formula & case & functional & remark & result \\
\hline
substitutional F at the O site in amorphous In$_2$O$_3$ & at an O position whose bonds to In were 2.05, 2.11, 2.20 and 2.23 Å long before the defect was created & hybrid DFT (HSE06) & a learned potential made the glass; not checked against measurements; one site in one model; the ion has left its site, so it's more like an interstitial near a neutral vacancy & transition level (-1/+1) below E$_c$ -1.16 eV \\
V_O in low-density a-InGaZnO$_4$ (5.24 g/cm³) & realization no. 7 of the 168-atom cell & HISS & a learned potential made the glass; not checked against measurements & (+2/0) charge transition level below the conduction band minimum, between the most stable site of each charge state 0.34 eV \\
B atom occupying the N lattice site of a freestanding h-BN single layer & - & hybrid DFT (HSE06) & the conduction band edge is a weakly bound state; such values missed their lab check & donor level (0/+1) below E$_c$ 5.84 eV; acceptor level (-1/0) below E$_c$ 1.90 eV \\
Cl on O's site in amorphous In-Ga-Zn oxide (In:Ga:Zn = 5:1:6) & at an O site originally bonded to Zn at 1.90 Å, Zn at 1.93 Å, In at 2.09 Å & hybrid DFT (HSE06) & a learned potential made the glass; not checked against measurements; one site in one model; the ion has left its site, so it's more like an interstitial near a neutral vacancy; includes a lasting rearrangement of the glass & transition level (-1/+1) below E$_c$ -1.17 eV \\
interstitial O in a non-crystalline In-Ga-Zn mixed oxide (In:Ga:Zn = 1:3:6 by moles of metal) & at a site where it rests at charge 0 as a peroxide ion, with O bonded to Ga at 1.95 Å, Zn at 2.00 Å, Zn at 2.23 Å, and O bonded to In at 2.31 Å, In at 2.36 Å & hybrid DFT (HSE06) & a learned potential made the glass; not checked against measurements, and a related check on crystals missed; a single hole may be bound too weakly; one site in one model & acceptor level (-1/0) below E$_c$ 0.80 eV; acceptor level (-1/0) above E$_v$ 1.78 eV \\
holes self-trapped as a peroxide in the +2 charge state in amorphous gallium zinc oxide (Ga:Zn atomic ratio 5:1) & residing within a few Å of an O atom with states at the top of the valence band, original first shell: 2 Ga at 1.83 and 1.84 Å, 1 Zn at 2.01 Å & DFT (r2SCAN) & a learned potential made the glass; not checked against measurements, and a related check on crystals missed; a single hole may be bound too weakly; one site in one model; a lower form of another sort isn't counted & double donor level (+1/+2) below E$_c$ 2.07 eV; double donor level (+1/+2) above E$_v$ 0.31 eV \\
F on O's site in amorphous In-Ga-Zn oxide (In:Ga:Zn = 2:2:1) & at an O site originally bonded to In at 2.12 Å, Zn at 2.13 Å, In at 2.19 Å, In at 2.25 Å & hybrid DFT (HSE06) & a learned potential made the glass; not checked against measurements; one site in one model; includes a lasting rearrangement of the glass & transition level (-1/+1) below E$_c$ -0.94 eV \\
Cl_O in amorphous In-Ga oxide (In:Ga = 1:2) & at an O site originally bonded to Ga at 1.79 Å, Ga at 1.83 Å & hybrid DFT (HSE06) & a learned potential made the glass; not checked against measurements; one site in one model & transition level (-1/+1) below E$_c$ -0.15 eV \\
an O vacancy in amorphous Ga-Zn oxide (Ga:Zn = 2:1) & 168-atom sample no. 4 & HISS & a learned potential made the glass; not checked against measurements & (+2/0) charge transition level below the conduction band minimum, between the most stable site of each charge state 0.76 eV \\
an O vacancy holding two H in amorphous In-Ga-Zn oxide (In:Ga:Zn = 3:1:2) & mean over sites & HSE06 (relaxed in HSE06) & a learned potential made the glass; not checked against measurements; the RPA puts such levels lower in energy & transition level (0/+2) below E$_c$ -0.85 eV; (+2/0) charge transition level below the conduction band minimum, after any downhill hop in each charge state -0.75 eV \\
interstitial O in a non-crystalline In-Ga-Zn mixed oxide (In:Ga:Zn = 1:1:2 by moles of metal) & at a site where it rests at charge 0 as a peroxide ion, with O bonded to Ga at 1.90 Å, In at 2.47 Å, and O bonded to Ga at 1.89 Å, Zn at 2.03 Å & DFT (r2SCAN) & a learned potential made the glass; not checked against measurements, and a related check on crystals missed; a single hole may be bound too weakly; one site in one model; includes a lasting rearrangement of the glass; a lower form of another sort isn't counted & double acceptor level (-2/-1) below E$_c$ 1.15 eV; double acceptor level (-2/-1) above E$_v$ 0.27 eV \\
interstitial O$_2$ molecule in a-InGaZnO of composition In:Ga:Zn = 1:2:1 & at a site beside a void where it rests at charge 0 as a triplet O2 molecule, with O bonded to In at 2.59 Å, and O bonded to In at 2.45 Å & HISS & a learned potential made the glass; not checked against measurements, and a related check on crystals missed; one site in one model; includes a lasting rearrangement of the glass & acceptor level (-1/0) below E$_c$ 1.88 eV; double acceptor level (-2/-1) below E$_c$ 0.96 eV \\